First-principles data

W₂MoSi₆ [C2/m], (0 0 1)-oriented surface, film 17.9 angstroms in thickness | WC | near-Fermi-level density of states (DOS, window half-width ≈ 0.2 eV): 0.344 states/eV per atom
NbMo₅ [P2/m], (1 0 0)-oriented surface, film 8.3 angstroms in thickness | PBEsol | near-Fermi-level density of states (DOS, window half-width ≈ 0.2 eV): 0.852 states/eV per atom
RbZrFeAs₂ [I4̄m2] | WC | near-Fermi-level density of states (DOS, window half-width ≈ 0.2 eV): 0.489 states/eV per atom | degree of spin polarisation around EF: -99.09 % | maximum atom-resolved spin moment: 2.952 Bohr magnetons
Zn, (101̄0) surface slab, slab thickness of about 12 Å | PBEsol | near-Fermi-level density of states (DOS, window half-width ≈ 0.2 eV): 0.279 states/eV per atom